Computed values

| Formula | Space group | Case | Functional | Remark | Result |
|---|---|---|---|---|---|
| Na2Si2O5 in non-crystalline form | - | one triplet O2 molecule, at one cell's bottleneck, in a ring of 1 Na, 5 Si and 6 O atoms, centred 1.99 Å from the nearest atom of the undisturbed glass, closest contact O to Na 2.40 Å | r²SCAN on r²SCAN+rVV10 geometries | not checked against measurements; a learned potential made the glass; bonds of the glass change; the search can miss sites where the gas takes an electron or reacts | bottleneck energy of the easiest permeation path through the glass, relative to the permeant in vacuum 1.47 eV; overall diffusion barrier along the optimal minimum-energy path (MEP) through the glass, referenced to the lowest-energy site 1.36 eV |
| zinc-blende Si0.5Ge0.5 | F-43m | Fe_Si, alloy with ordered site occupancies, energetically preferred defect structure taken separately for each charge | HSE06 | not checked against measurements | minimum principal component of the elastic dipole tensor, charge state -2, Fermi level at the valence band maximum (positive for expansion) 2.5 eV; second-largest principal value of the elastic dipole tensor Pij at q = -2 with the Fermi level at the valence band edge (positive sign for expansion) 2.5 eV; P1 in the -2 charge state for EF = Ev (elastic dipole principal values ordered P1 ≥ P2 ≥ P3, positive for dilatation of the crystal) 3.7 eV |
| a-HfO2 carrying 6.7 OH nm⁻², 3.3 nm⁻² of which were then replaced by Cl | - | recoil ejection of HfCl from the surface, 14.33 eV recoil along the outward surface normal applied to HfCl as a unit, bridging ligands included, 5 Hf-O, 1 Hf-Cl and 1 Cl-Hf surface bonds, Hf 3.39 Å beneath the topmost atom, 1.19 nm² supercell, T = 0 K, single MD trajectory, fragment taken as the kicked atoms with any ligands carried along, less any that detached | r²SCAN molecular dynamics | may be off, as the trajectory didn't conserve energy well; a learned potential made the glass | rise of the departing fragment at a time of 178.3 fs 3.50 Å; rise of the departing fragment at a time of 232.09 fs 4.00 Å; rise of the departing fragment at a time of 352.27 fs 4.50 Å; rise of the departing fragment at a time of 460.23 fs 5.00 Å; rise of the departing fragment at a time of 549.28 fs 5.50 Å |
| amorphous In-Ga oxide (In:Ga = 1:5) | - | Ga atom (bonded to 4 O; 3.66 Å from the defect) at an O vacancy holding one H (charge +1; as H on metal; the missing O was bonded to 1 In and 2 Ga; nearest metals Ga at 1.8 Å, In at 2.3 Å, Ga at 3.0 Å, Ga at 3.6 Å and Ga at 3.7 Å) | LAK on r²SCAN geometries | such values missed their lab check; a learned potential made the glass; includes a lasting rearrangement of the glass | nuclear quadrupole coupling constant C_Q of ⁷¹Ga 11.1 MHz |
| ordered Hf0.5Zr0.5O2 | Pc | Sc_Hf–W_Hf complex, +1 charge state, polar o-phase, Hf and Zr ordered on alternate (001) planes | r2SCAN | - | Bader charge on a single O atom at 3.0 Å from the defect centre -1.32 e; Bader charge on a single Zr atom at 3.0 Å from the defect centre 2.68 e; Bader charge on a single O atom at 3.1 Å from the defect centre -1.25 e; Bader charge on a single O atom at 3.7 Å from the defect centre -1.23 e; Bader charge on a single O atom at 3.8 Å from the defect centre -1.33 e; average Bader charge of 2 O atoms 3.9 Å from the defect center -1.31 e |
| thermal ALD of MoSi2 on Si-terminated hexagonal MoSi2(10-11) from Mo(N(CH3)2)4, then SiH3Cl | - | doses: 10 Pa for 2 s then 100 Pa for 10 s, with 5 s purges | a mean-field microkinetic model on r²SCAN+rVV10//rev-vdW-DF2 (worse than guessing on published processes) | this model missed its lab check; growth from the precursor alone may be false; the model has no sink for the precursor's carbon, so any that stays limits growth; saturation is unsure, as dense layers rebuild the surface; unlimited, CVD-like growth from an endless supply of gas, off the film's composition, with solid MoC favoured | net Mo deposition per ALD cycle at 100 °C 7.2 atoms/nm²; net Si deposition per ALD cycle at 100 °C 0.00 atoms/nm²; net Mo deposition per ALD cycle at 400 °C 120000 atoms/nm²; net Si deposition per ALD cycle at 400 °C 31 atoms/nm² |
| (101)-oriented alpha-cristobalite SiO2 with a silanol number of 4.9 OH/nm2 (all single silanols) | - | reaction O-GaEt2* + H2 → O-GaHEt* + C2H6 (co-reactant's ligand exchange; following O-H* + GaEt3 → O-GaEt2* + C2H6; the grafted Ga is bonded to one O and one OH of the surface), cell area 1.63 nm² | rev-vdW-DF2//r²SCAN+rVV10 | not checked against measurements | ΔE_ads of the pre-reaction complex (negative when bound) -0.08 eV; final-state energy with the by-product desorbed, referenced to the isolated reactants -0.32 eV; ΔE_rxn from separated reactants to products still adsorbed on the surface -0.57 eV; energy required to desorb the gaseous product 0.25 eV |
| Mg in fcc Ir (at the Σ3 (112)[1-10] STGB) | - | substitutional solute on the Ir site, 2.76 atoms nm⁻² | LAK + Landauer transport | the same calculation in r2SCAN missed its lab check on pure metals' clean boundaries; may not be converged | solute-induced increase in specific grain boundary resistance 0.214 fΩ m²; AR 0.817 fΩ m²; average reflection probability R 61.7 %; area-normalised Landauer conductance, G/A 0.7548 ×10¹⁵ S/m² |
| HCOOH on F-precovered Mo(321) (10.8 F/nm²) | - | supercell area of 1.11 nm² | r²SCAN+rVV10//rev-vdW-DF2 | the same calculation in rev-vdW-DF2 missed its lab check on clean surfaces | E_ads (negative if bound) -0.82 eV; change in E_ads with respect to the pristine surface (positive = less strongly bound) 1.22 eV |
| polar orthorhombic (Pca21) Hf0.5Zr0.5O2 with Ga on 12.5% of the cation sites and compensating vacancies on 3.12% of the O sites | - | (001) film at -2% biaxial strain, one quasi-random Hf14Zr14Ga4O62 cell, uniform polarization reversal with oxygen crossing the cation planes, through Pbcm | LDA | not checked against measurements; includes an atom's hop to another site | switching barrier Eb 110.6 meV per formula unit; energy offset of the reversed-polarization state from the starting state, without dopant migration 18.9 meV per formula unit; half the switched polarization along c 75.8 μC cm⁻² |
| combined attack of H3PO4 and H3O⁺ on a Si(OSiH3)2(OH)-OSiH3 cluster representing SiO2 with Si–O bond rupture in aqueous medium | - | extra explicit H2O: 3, etchant: 1 mol/L, preassociated, mechanism: associative, path: alternative to lowest found | ωB97M-V/SMD//B3LYP-D4 | this method missed its lab check | largest free energy barrier at 25 °C measured from the reactants or any preceding minimum 79.6 kJ/mol |
| one B atom on free-standing monolayer h-BN with a 21.8° tilt boundary of pentagons and heptagons, with B-B bonds | - | the relaxed defect's two sides differ, and one is called the upper, where it lands from above | rev-vdW-DF2 on r²SCAN+rVV10 geometries | bonds of the sheet break open | net spin magnetisation 1 μB |
| isolated Os atom adsorbed on the clean α-Al2O3(0001) surface | - | - | r²SCAN+rVV10 | this method missed its lab check on barriers; the search for paths was incomplete | Ed (hopping, easiest direction) 0.440 eV |
| hafnium monocarbide (HfC) | Fm-3m | silver diffusing by the vacancy mechanism, Hf-site substitutional–vacancy pair, vacancy also on the Hf site | HSE06 on r²SCAN geometries | not checked against measurements; an upper bound; a lower path may be missing; a hybrid on so coarse a k-mesh is unreliable in a metal; activation energies built on it missed their lab check | migration energy for three-dimensional diffusion 7.28 eV |
| diamond-structure Si (Fd-3m) in which V replaces 1.56% of the atoms (N_V = 7.7×10²⁰ cm⁻³) | - | without spin-orbit coupling, periodic arrangement of neutral dopant atoms, undoped bulk r2SCAN cell dimensions | TASK on r²SCAN geometries | not checked against measurements; its carriers are neither clearly free nor bound | net magnetic moment per dopant 2.98 μB; site-projected magnetic moment of V 2.45 μB; spin moment on the atoms adjacent to V -0.14 μB |
| Ta2N | P-31m | He trapped at a vacancy of N, the lowest of the inequivalent N sites | r²SCAN+rVV10 on rescaled r²SCAN geometries | not checked against measurements | log10 of the vacancy concentration per host atom required to trap 50% of the He at 100 °C -16.0; log10 of the vacancy concentration per host atom required to trap 50% of the He at 400 °C -9.0; log10 of the vacancy concentration per host atom required to trap 50% of the He at 800 °C -5.7 |
| clean (10-10) surface of β-Si3N4 | - | surface N atom (bonded to 3 Si; 2.0 Å below the adsorbate-free surface's top heavy atom; N-Si 1.73 to 1.75 Å) beside intact adsorbed O3, coverage = 0.76/nm2 | r²SCAN ΔSCF on r²SCAN+rVV10 geometries | its lab check passed, but had no case like this; a bond of the surface opens | binding energy Eb of the nitrogen 1s level with respect to the vacuum level of the surface without adsorbates (calibrated to one measured line) 403.12 eV; XPS chemical shift of N 1s from the substrate component -0.40 eV; N 1s core-level shift excluding final-state screening, relative to the same line of the substrate -0.38 eV; ΔBE_final(N 1s) vs. substrate peak -0.02 eV |
| wet-etch hydrolysis of the Si-O bond of Si(CH2NH2)(OH)2-OSiH3 by water with H3PO4 as helper (cluster stand-in for a low-k film or silane monolayer) | - | associative pathway, 3 additional explicit waters, etchant concentration 1 mol/L | LC-ωPBE-D3(BJ)/SMD//B3LYP-D4 | this method missed its lab check | Gibbs free energy of the product complex relative to the separated reactants at 25 °C -14.5 kJ/mol |
| 4H-silicon carbide | P63mc | B_Si–Sc_Si complex, 4H polytype, charge -1, Cs symmetry, local vibrational mode: the highest of 4, in a phonon gap | RPBE at r²SCAN's lattice | its lab check passed, but had no case like this | harmonic wavenumber 720 cm^-1 |
| amorphous In-Ga-Zn oxide (In:Ga:Zn = 3:1:2) | - | Zn atom (bonded to 4 O; 3.56 Å from the defect) at an O vacancy with one H 2.8 Å away (charge -1; as H on metal; the missing O was bonded to 1 In, 1 Ga and 2 Zn; the metals nearest to the vacant site are Ga at 1.5 Å, In at 1.8 Å, Zn at 2.7 Å, Zn at 2.9 Å and Zn at 3.0 Å) | LAK on r²SCAN geometries | such values missed their lab check; a learned potential made the glass; it may ionize in a larger cell; metals trap two of the electrons, and in HSE06 such forms are almost never as stable as charge +1; the sign means little, as η is near 1 | electric quadrupole interaction constant C_Q(⁶⁷Zn) -26.4 MHz |
| CHC(ad) → C2(ad) + H(ad) on Al/Rh-terminated RhAl(110) precovered with 15.8 × 10¹⁴ Al atoms/cm² | - | supercell area of 1.01 nm² | RPBE//rev-vdW-DF2 | the surface itself rearranges; an adsorbed state may be short-lived | forward activation barrier from the adsorbed reactant 1.61 eV |
| monoclinic ZrO2 | P21/c | Ge on Zr's site next to Si on Zr's site, in its lowest form at each charge | DD-r²SCAN | not checked against measurements | relaxation volume in charge state +1 with the Fermi level at the valence band maximum -2.5 Å3; Ω_rel for q = +1 with EF at the conduction-band minimum -2.2 Å3 |
| substitutional Mg on Ni sites at the Σ3 (111)[1-10] STGB in CsCl-structured NiAl | - | with 1.76 solute atoms per square nanometre | r2SCAN | not checked against measurements | segregation energy at the most favourable site relative to the corresponding bulk NiAl site, negative if bound -0.32 eV |
| reaction N2H4* → 2 NH2* on Ru(0001) precovered with 1.9 (MeCp) per nm² | - | supercell area of 1.59 nm² | RPBE//rev-vdW-DF2 | any barrier to entering the layer is left out | TS energy vs. gas-phase reactant 0.08 eV |